{"compound": "Pb2Fe(CN)6 (lead(II) hexacyanoferrate(II))", "space_group": "P-3, No. 147", "method": "r2SCAN+rVV10", "Vzz(Pb) [×10²¹ V/m²]": -18.4, "EFG asymmetry (Pb)": 0.00, "Vzz(Fe) [×10²¹ V/m²]": -0.89, "EFG asymmetry (Fe)": 0.00, "Vzz(C) [×10²¹ V/m²]": -6.42, "EFG asymmetry (C)": 0.10}
{"compound": "Rh5Zn2SiB2", "space_group": "P4/mbm", "method": "r²SCAN", "Vzz(B) [×10²¹ V/m²]": -0.24, "EFG asymmetry (B)": 0.94, "B quadrupolar coupling constant CQ (absolute value) [MHz]": 0.237, "highest-frequency B NQR line [MHz]": 0.135}
{"compound": "KTbGeS4", "space_group": "P21, No. 4", "method": "r2SCAN+rVV10", "Vzz(K) [×10²¹ V/m²]": 0.87, "EFG asymmetry (K)": 0.27, "K quadrupolar coupling constant CQ (absolute value) [MHz]": 1.28, "highest-frequency K NQR line [MHz]": 0.646, "Vzz(Ge) [×10²¹ V/m²]": -2.92, "EFG asymmetry (Ge)": 0.78}
{"compound": "YPdBi (yttrium palladium bismuthide)", "space_group": "P63mc, No. 186", "method": "r²SCAN", "Vzz(Bi) [×10²¹ V/m²]": 15.8, "EFG asymmetry (Bi)": 0.00, "Bi quadrupolar coupling constant CQ (absolute value) [MHz]": 161, "highest-frequency Bi NQR line [MHz]": 26.9}
{"compound": "Sc2AgAu4Al", "space_group": "R-3m", "method": "r²SCAN", "Vzz(Sc) [×10²¹ V/m²]": 0.29, "EFG asymmetry (Sc)": 0.00, "Sc quadrupolar coupling constant CQ (absolute value) [MHz]": 1.52, "highest-frequency Sc NQR line [MHz]": 0.326, "Vzz(Ag) [×10²¹ V/m²]": -1.28, "EFG asymmetry (Ag)": 0.00}
{"compound": "C6H6N2O4S", "space_group": "P21, No. 4", "method": "r2SCAN+rVV10", "Vzz(S) [×10²¹ V/m²]": 2.46, "EFG asymmetry (S)": 0.12, "S quadrupolar coupling constant CQ (absolute value) [MHz]": 4.12, "highest-frequency S NQR line [MHz]": 2.07}
{"compound": "Cs2PdH4", "space_group": "P42/mnm, No. 136", "method": "r2SCAN+rVV10", "Vzz(Cs) [×10²¹ V/m²]": 4.26, "EFG asymmetry (Cs)": 0.00, "Cs quadrupolar coupling constant CQ (absolute value) [MHz]": 0.353, "highest-frequency Cs NQR line [MHz]": 0.076}
{"compound": "Y2Rh3Ge", "space_group": "P63/mmc, No. 194", "method": "r²SCAN", "Vzz(Y) [×10²¹ V/m²]": 2.70, "EFG asymmetry (Y)": 0.00, "Vzz(Rh) [×10²¹ V/m²]": -8.64, "EFG asymmetry (Rh)": 0.74, "Vzz(Ge) [×10²¹ V/m²]": -4.66, "EFG asymmetry (Ge)": 0.00}